First-principles data

[r2SCAN ΔSCF on r2SCAN+rVV10 geometries] clean (-111) face of HfO2 in the monoclinic phase, surface Hf atom (bonded to 6 O, and to F of the adsorbate; 1.2 Å below the adsorbate-free surface's top heavy atom) beside intact adsorbed SF6, adsorption density 0.76 nm⁻² (remark: its lab check passed, but had no case like this; less sure for a transition metal in a compound): core-level Hf 4f7/2 binding-energy shift (relative to the substrate's own line) = 0.28 eV, initial-state part of the Hf 4f7/2 shift (relative to the substrate's own line) = 0.20 eV, final-state (screening) part of the Hf 4f7/2 shift (relative to the substrate's own line) = 0.08 eV